Calculated properties

compound & space group & system & functional & remark & result \\
\hline
α-quartz SiO2 & P3221 & Ge on Si's site next to interstitial F, charge 0, spin 1/2, about C1 symmetry, nucleus: O with 2 Si at 1.61 Å, 2.75 Å from the atom with the most spin & DD-PBE0 on HSE06 geometries & HSE06, which gave the structure, may spread the hole too far & isotropic hyperfine parameter a for ¹⁷O -6.46 MHz; uniaxial hyperfine constant b of the oxygen-17 nucleus (A∥ = a + 2b) -2.44 MHz; ¹⁷O nuclear quadrupole coupling e²Qq/h -5.68 MHz; spin density integrated over the atom's Voronoi cell 0.011 electrons \\
monoclinic hafnium oxide & - & hafnium self-interstitial (Hf$_{\mathrm{i}}$), charge -1, spin 1/2, about C1 symmetry, nucleus: O with 5 Hf at 2.12 to 2.30 Å, 2.19 Å from the atom with the most spin & r2SCAN on HSE06 geometries & in a test radical the isotropic part was over 25% off the all-electron value & isotropic hyperfine parameter a for ¹⁷O -15.4 MHz; uniaxial hyperfine constant b of the oxygen-17 nucleus (A∥ = a + 2b) -1.11 MHz \\